DFT results

Task: estimate the r2SCAN-L result for orthorhombic InAl₂SbAs₂ in Immm.
Answer: D(E) averaged from about 0.2 eV below to about 0.2 eV above EF 0.458 states/eV per atom

Task: estimate the DFT-LDA result for tetragonal Sc₂AsO₂ in I4/mmm.
Answer: D(E) averaged from about 0.2 eV below to about 0.2 eV above EF 0.127 states/eV per atom